Simulation summary

When RhAuIn4 (space group P4/mmm) is calculated with PBEsol+DMFT, the largest lasting moment of a d shell in the paramagnet is 0.000 μB, the largest instantaneous moment of a d shell is 1.099 μB and the mass enhancement of the quasiparticles is 1.030.
We ran PBEsol+DMFT on TaNbGa (space group #107) and found that its largest lasting moment of a d shell in the paramagnet is 0.123 μB, its largest instantaneous moment of a d shell is 1.733 μB and its mass enhancement of the quasiparticles is 1.064.
We ran PBEsol+DMFT on 2H-chromium disulfide and found that its largest lasting moment of a d shell in the paramagnet is 0.098 μB and its largest instantaneous moment of a d shell is 1.922 μB.
When VW₂Si₃C₆ (space group #156) is calculated with PBEsol+DMFT, the largest lasting moment of a d shell in the paramagnet is 0.128 μB, the largest instantaneous moment of a d shell is 1.703 μB and the mass enhancement of the quasiparticles is 1.056.
We ran PBEsol+DMFT on InCrFBrCl (space group #47) (1/1 superlattice) and found that its largest lasting moment of a d shell in the paramagnet is 3.912 μB and its largest instantaneous moment of a d shell is 3.948 μB.
We ran PBEsol+DMFT on FeCo2Ni2 (space group P4/n) (2 + 2 superlattice) and found that its largest lasting moment of a d shell in the paramagnet is 2.137 μB and its largest instantaneous moment of a d shell is 2.530 μB.
We ran PBEsol+DMFT on ZrTaCo (space group #69) and found that its largest lasting moment of a d shell in the paramagnet is 0.124 μB, its largest instantaneous moment of a d shell is 1.440 μB and its mass enhancement of the quasiparticles is 1.106.
We ran PBEsol+DMFT on CrB-type vanadium monoboride and found that its largest lasting moment of a d shell in the paramagnet is 0.088 μB, its largest instantaneous moment of a d shell is 1.765 μB and its mass enhancement of the quasiparticles is 1.181.
When Li2TaNbO4 (space group P-3m1) (2 + 2 superlattice) is calculated with PBEsol+DMFT, the largest lasting moment of a d shell in the paramagnet is 0.060 μB and the largest instantaneous moment of a d shell is 1.512 μB.
We ran PBEsol+DMFT on Mo2AlN (space group P-6m2) and found that its largest lasting moment of a d shell in the paramagnet is 0.121 μB, its largest instantaneous moment of a d shell is 1.744 μB and its mass enhancement of the quasiparticles is 1.144.
When GdNiSn (space group #194) is calculated with PBEsol+DMFT, the largest lasting moment of a d shell in the paramagnet is 0.087 μB, the largest instantaneous moment of a d shell is 1.010 μB and the mass enhancement of the quasiparticles is 1.268.
When MnAsTe2 (space group R-3m) (4 + 4 superlattice) is calculated with PBEsol+DMFT, the largest lasting moment of a d shell in the paramagnet is 4.017 μB and the largest instantaneous moment of a d shell is 4.092 μB.
When TiNi₂Pt₂ (space group #13) (2/2 superlattice) is calculated with PBEsol+DMFT, the largest lasting moment of a d shell in the paramagnet is 0.428 μB, the largest instantaneous moment of a d shell is 1.631 μB and the mass enhancement of the quasiparticles is 1.726.
We ran PBEsol+DMFT on Fe₃Ge (space group #223) and found that its largest lasting moment of a d shell in the paramagnet is 1.480 μB, its largest instantaneous moment of a d shell is 2.191 μB and its mass enhancement of the quasiparticles is 3.488.
When TiNbCu₄Al₂ (space group #123) (2/2 superlattice) is calculated with PBEsol+DMFT, the largest lasting moment of a d shell in the paramagnet is 0.463 μB, the largest instantaneous moment of a d shell is 1.764 μB and the mass enhancement of the quasiparticles is 1.292.
We ran PBEsol+DMFT on LaYCo2Bi4 (space group P4/nmm) (2 + 2 superlattice) and found that its largest lasting moment of a d shell in the paramagnet is 0.763 μB, its largest instantaneous moment of a d shell is 1.540 μB and its mass enhancement of the quasiparticles is 2.405.